Computed values

Compound, System, Functional, Remark, ΔE(s = 0.04 Å) [meV per 8-atom cell], ΔE(s = 0.07 Å) [meV per 8-atom cell], ΔE(s = 0.12 Å) [meV per 8-atom cell], ΔE(s = 0.18 Å) [meV per 8-atom cell], ΔE(s = 0.23 Å) [meV per 8-atom cell]
Janus monolayer NbOClI of NbOI₂ type with Cl on top and I on the bottom, "uniform polarization reversal at fixed lattice, s is the path length over all atoms", r2SCAN+rVV10, not checked against measurements, 2.3, 7.3, 12.8, 6.7, 4.0